Simulation summary

1. LiMgB15C3N12(0001) surface (#147): r2SCAN surface energy 0.1 J/m²
2. ZnGa8Al3As12 (P-42m): r2SCAN net magnetic moment 0.0 μB per atom